DFT results

Ni at the Σ9 (221)[1-10] symmetric tilt grain boundary in fcc Cu, substituting for Cu, 5.21 solute atoms per nm² by r2SCAN + Landauer transport (remark: this method missed its lab check on pure metals' clean boundaries; the solute hardly binds there; the solute's site lies off the boundary plane; may not be converged) → specific resistance added to the clean boundary's 0.065 fΩ m², specific resistance 0.315 fΩ m², mean electron reflection probability 26.4 %, Landauer conductance per area 0.8390 ×10¹⁵ S/m²
CH₂CH(a) → CH₂(a) + CH(a), NiAl(110), Al/Ni termination by r2SCAN+rVV10//rev-vdW-DF2 (remark: the same calculation in rev-vdW-DF2 missed its lab check) → activation barrier from the adsorbed reactant 1.18 eV
cubic CaF₂, H–H complex (Hᵢ–Hᵢ), charge 0, atom: Ca with 8 F at 2.34 to 2.38 Å and 1 H at 2.55 Å, 2.5 Å from the defect by HSE06 ΔSCF on r2SCAN geometries (remark: such values missed their lab check, which had only other elements) → core-level Ca 2p binding-energy shift (relative to the perfect crystal) 0.11 eV
4H-CSi, vanadium on the Si site, quasi-cubic Si site, spin moment 0 μB in charge state +1 and 1 μB in charge state 0 by HISS → mass-weighted displacement ΔQ between the charge states (+1/0) 0.63 amu^½ Å, largest displacement of an atom between the charge states (+1/0) 0.06 Å